[LDA (VWN)] NbMo3C2N2 (Pm), -2.4% biaxial strain parallel to (010): density of states within about 0.2 eV of the Fermi level = 0.298 states/eV per atom
[rSCAN] MoAl (Cmmm), [100] axis strained by +4.5%, remaining dimensions unchanged: density of states within about 0.2 eV of the Fermi level = 0.600 states/eV per atom
[WC] L12 TiAl3 (Pm-3m): density of states within about 0.2 eV of the Fermi level = 0.583 states/eV per atom, mean Fermi velocity = 5.204 10⁵ m/s
[DFT (r2SCAN)] WS2 (P63mc): density of states within about 0.2 eV of the Fermi level = 0.349 states/eV per atom
[DFT (r2SCAN)] AlW (P3m1): density of states within about 0.2 eV of the Fermi level = 0.580 states/eV per atom
[AM05] Nb3Co3GeSi2 (P-6): density of states within about 0.2 eV of the Fermi level = 0.907 states/eV per atom
[DFT (PBEsol)] Ni3Ag2CuSn2 (Pmm2): density of states within about 0.2 eV of the Fermi level = 0.511 states/eV per atom
[MS2] La2FeVS6 (Fm-3m): density of states within about 0.2 eV of the Fermi level = 0.721 states/eV per atom, spin polarisation near the Fermi level = 99.25 %, largest spin moment on one atom = 1.346 μB
[DFT (PBE)] tetrataenite (NiFe), +1% biaxial strain parallel to (001): density of states within about 0.2 eV of the Fermi level = 0.652 states/eV per atom, mean Fermi velocity = 4.440 10⁵ m/s, spin polarisation near the Fermi level = -49.71 %, largest spin moment on one atom = 2.659 μB, energy relative to the unstrained cell = 1.968 meV/atom, mean in-plane stress, positive in tension = 2.866 GPa [experiment: unstrained Fe0.5Ni0.5 (alloy, Fm-3m): ordered moment = 2.6 μB (for Fe, neutron diffraction and magnetometry)]
[DFT (PBE)] AgAu2Sn (R3m), using the AgCu2Sn cell parameters: density of states within about 0.2 eV of the Fermi level = 0.219 states/eV per atom
[DFT (PBEsol)] Li2Mg4CoAu (R-3m), -2.4% uniaxial strain parallel to [0001]: density of states within about 0.2 eV of the Fermi level = 0.529 states/eV per atom, energy relative to the unstrained cell = 3.614 meV/atom, uniaxial stress, positive in tension = -3.032 GPa
[optB88-vdW] RuAsI (P-6m2), using the MoAsI cell parameters: density of states within about 0.2 eV of the Fermi level = 0.964 states/eV per atom, spin polarisation near the Fermi level = -26.05 %, largest spin moment on one atom = 0.997 μB
[DFT (PBEsol)] IrPtSi2 (Pmn21), +1% uniaxial strain along [100], other dimensions held: density of states within about 0.2 eV of the Fermi level = 0.131 states/eV per atom
[AM05] InAlBi2 (R-3m): density of states within about 0.2 eV of the Fermi level = 0.613 states/eV per atom, mean Fermi velocity = 8.151 10⁵ m/s
[rVV10] WNbS3Se (P3m1): density of states within about 0.2 eV of the Fermi level = 0.466 states/eV per atom
[PBE+D3(BJ)] AgO2 (Cmcm): density of states within about 0.2 eV of the Fermi level = 0.689 states/eV per atom